Calculated properties

At the r²SCAN level, an In atom (neighbours O at 2.07, 2.11, 2.12, 2.15 and 2.24 Å; nearest metal Zn at 3.02 Å; 4.77 Å from the defect) at an O vacancy (charge +1; the missing O was bonded to 1 In and 3 Ga; nearest metals Ga at 2.0 Å, Ga at 2.3 Å, Ga at 2.4 Å, In at 2.5 Å and Ga at 3.7 Å) in InGaZnO4 in the amorphous state (remark: not checked against measurements; a learned potential made the glass; it may ionize in a larger cell; this method's Ga and In couplings were 30 to 70% too small in two measured radicals; the isotropic part lacks core polarization; this form is never the stable one in HSE06) shows a ¹¹⁵In isotropic hyperfine coupling constant of 315 MHz, a ¹¹⁵In hyperfine coupling tensor principal component (smallest in magnitude) of 312 MHz, a ¹¹⁵In A-tensor principal value (middle by absolute value) of 313 MHz and a ¹¹⁵In hyperfine coupling tensor principal component (largest in magnitude) of 319 MHz.